Calculated properties

When zincblende cadmium monosulfide [F$\bar{4}$3m, No. 216] is calculated with HSE06@PBE, the calculated smallest direct gap is 1.891 eV. In experiments on CdS (F-43m), the band gap is 2.4 eV (sphalerite).
When monoclinic IrPdSi$_4$Ti$_2$ [Pm, No. 6] (-1.5% biaxial strain parallel to (001)) is calculated with MACE-MPA-0 (machine-learned potential), the strain energy per atom is 3.349 meV/atom and the half-trace of the in-plane stress tensor (compression negative) is -2.520 GPa.